Calculated properties

formula & symmetry & system & functional & remark & result \\
\hline
regular As-As bond with added H and F near the interface of Al2O3 on As-terminated In0.5Ga0.5As(001) & - & 1.2 Å into the In0.5Ga0.5As from its upper (001) interface with Al2O3, arsenic-terminated (interface 1) & HISS & one site in one model; includes a wider rearrangement of the stack; not checked against measurements & passivation reaction energy (negative if exothermic) exchanging atoms with H2 molecules and F2 molecules at a Fermi level at mid-gap of In0.5Ga0.5As -4.89 eV; passivation reaction energy (negative if exothermic) from HF (Fermi level at mid-gap of In0.5Ga0.5As) -1.85 eV \\
non-polar orthorhombic (Pbcn) HfO2 with Pr on 6.25% of the cation sites and compensating vacancies on 1.56% of the O sites & - & stress-free, one quasi-random Hf30Pr2O63 cell & r²SCAN+rVV10 & - & average effective coordination number of Pr 6.0; mean bond length at Pr sites 2.353 Å; average effective coordination number of Hf 5.7; mean bond length at Hf sites 2.079 Å; average effective coordination number of O 2.8; mean bond length at O sites 2.085 Å \\
bixbyite Y2O3 & - & Si–Al complex (Si(Y)–Al(Y)), charge +1, on the Y site with 6 O at 2.28 Å and the Y site with 6 O at 2.25 to 2.33 Å, atom: Si with 4 O at 1.66 to 1.69 Å, part of the defect & PBEsol ΔSCF on r²SCAN geometries & such values missed their lab check; the frozen core may make Si's shifts 10 to 20% too large & Si 2p XPS chemical shift vs. Si on the Y site (q = +1) -0.17 eV \\
perovskite CaTiO3 with 1 Bi for Ca and 1 Li for Ca in 8 formula units & - & lowest arrangement found, stress-free, space group Pm, pseudocubic axes a ≤ b ≤ c & r²SCAN+rVV10 & this method missed its lab check; the perovskite cell's tilts and polarity may come from its cation order; the cell is polar, so this may be a frozen ferroelectric's response & soft-mode frequency along the a axis 56 cm^-1; soft-mode wavenumber along b 68 cm^-1; frequency of the soft mode polarized along c 68 cm^-1; soft-mode share of the a-axis lattice permittivity 0.35; fractional soft-mode contribution to ε_ion along b 0.16; Δε_soft/ε_ion along c 0.13 \\
OSG network (SiCOH) of composition Si22C22O33H66 with as many CH3 groups as silicon atoms & - & reaction Si-CH3 + H2S → Si-SH + CH4 of one molecule with one Si-CH3 bond, representative 1.84 Å Si–C bond, attacked Si with O at 1.62, 1.63, 1.63 Å and C at 1.84 Å, leaving C bonded to 3 H and 1 Si, angles to the bond 111°, 111°, 111° & r²SCAN on r²SCAN+rVV10 geometries & not checked against measurements; the glass is a bond-switching model & relative energy ΔE of the reactant complex (free gas + empty glass = 0) 0.00 eV \\
HCHO* → HCO* + H* step on Mo(110) with a PhCH3 precoverage of 1.1 nm⁻² & - & cell cross-section 1.75 nm^2 & rev-vdW-DF2 & this method missed its lab check on clean surfaces' barriers; the clean surface's cell may differ in width & coverage-induced shift of the transition-state energy from its clean-surface value, both relative to the gas phase -0.03 eV \\
Ag diffusion along the coincidence interface of Cu(111) with β-Si3N4(0001) & - & matched at 9:1 surface cells, rotated by 0°, Si3N4 strained by -0.3% and -0.3% & RPBE & the same calculation in r2SCAN missed its lab check; an idealized interface & diffusion activation energy along [-101], including any defect formation 1.40 eV; diffusion activation energy along [1-21], including any defect formation 1.40 eV \\
Ge3N4 & P63/m & β-Si3N4-type structure, in tension along [10-10], other stresses relaxed & GGA-PBEsol & not checked against measurements & critical engineering strain εc at peak tensile stress 17.5 % \\
fourth intermediate in the aqueous cleavage of the Si-O bond of SiF3-OGa(OH)2(H2O) (a cluster model of a silicate of Ga) by F⁻ & - & 3 further explicit waters, etchant at 1 mol/L, associative path; at this point: adduct & ωB97M-V/SMD//B3LYP-D4 & - & Wiberg bond order (WBO) of the silicon–oxygen bond to the leaving group 0.41; IAO charge on the central Si atom 1.98 e; IAO charge on the leaving O -0.81 e \\
amorphous ternary oxide containing indium and zinc in a mole ratio of 1 to 2 & - & O atom (bonded to 2 In and 1 Zn; to 2 In and 2 Zn without the defect; 3.09 Å from the defect) at an O vacancy holding one H (charge -1; as H on metal; the missing O was bonded to 2 In and 2 Zn; nearest metals Zn at 1.9 Å, In at 2.1 Å, Zn at 2.4 Å, In at 2.5 Å and Zn at 2.9 Å) & HSE06 on r²SCAN geometries & such values missed their lab check; a learned potential made the glass; it may ionize in a larger cell; metals trap two of the electrons, and in HSE06 such forms are almost never as stable as charge +1; includes a lasting rearrangement of the glass; the sign means little, as η is near 1 & ¹⁷O quadrupolar coupling constant C_Q -3.14 MHz \\
gaseous Cl2 & - & name: chlorine & binary-encounter-Bethe (BEB) theory on G0W0 levels//ωB97X-D3(BJ) & not checked against measurements & Maxwellian electron-impact ionization rate coefficient at Te = 2 eV 1.1e-16 m³/s; Maxwellian electron-impact ionization rate coefficient at Te = 3 eV 1.1e-15 m³/s; Maxwellian electron-impact ionization rate coefficient at Te = 5 eV 8.1e-15 m³/s; Maxwellian electron-impact ionization rate coefficient at Te = 10 eV 4.6e-14 m³/s \\
InGaZnO4 (amorphous, 6.9 surface OH per nm²) & - & Cl atom (in Cl4Ta; bonded to Ta) of reacted TaCl5 (split into Cl4Ta (on In and O) and Cl (on Ga)), surface coverage 0.86 nm⁻² & r²SCAN ΔSCF on r²SCAN+rVV10 geometries & not checked against measurements; one small patch, and a learned potential made the glass; the surface is metastable, as it has a lower form; other products may be lower & Cl 2p3/2 core-level shift vs. the mean of the 5 Cl atoms bonded to Ta in gas-phase TaCl5 -3.00 eV; initial-state part of the Cl 2p3/2 BE shift, referenced to Cl bonded to Ta in gaseous TaCl5, mean over 5 such atoms -2.09 eV; ΔEFS(Cl 2p3/2) relative to the mean over 5 Cl atoms bonded to Ta in gaseous TaCl5 -0.91 eV \\
the reaction Ru(cod)(CO)3* → Ru(cod)(CO)2* + CO* on Ru(0001) precovered with 1.3 cod per nm² & - & 1.59 nm² cell, cod: 1,5-cyclooctadiene & harmonic transition-state theory on rev-vdW-DF2 & this method missed its lab check on clean surfaces' barriers; an adsorbed state may be short-lived; no saddle, as the path falls straight to the products; may be too fast, as any rise to the separated fragments isn't counted & log10(k1/s⁻¹), forward step, T = 200 °C 13.0; log10(k1/s⁻¹), forward step, T = 300 °C 13.1; log10(k1/s⁻¹), forward step, T = 400 °C 13.1 \\
Cl_O in amorphous In-Ga oxide (In:Ga = 1:5) & - & O site originally coordinated by three Ga at 1.87, 1.91 and 1.92 Å, Fermi level at the CBM, relative to ½Cl2 and ½O2 & r²SCAN & a learned potential made the glass; not checked against measurements; one site in one model; includes a lasting rearrangement of the glass & E_form, charge state +1 1.76 eV \\
ZrN & Fm-3m & interstitial He, most stable site, He next to 4 N and 4 Zr & r²SCAN & - & He Bader charge -0.11 e; He Bader volume 3.4 Å³ \\
scandium-doped HfO2 in the polar Pca2_1 phase, Sc on 6.25% of cation sites with compensating V_O on 1.56% of O sites & - & on a (111) polar-phase template at -2% epitaxial strain, in its own energetically favored orientation, one Hf30Sc2O63 quasirandom configuration & GGA-PBEsol & not checked against measurements & pseudocubic lattice parameter, shortest axis 4.988 Å; intermediate axis length of the pseudocubic unit cell 5.022 Å; largest pseudocubic lattice parameter 5.173 Å \\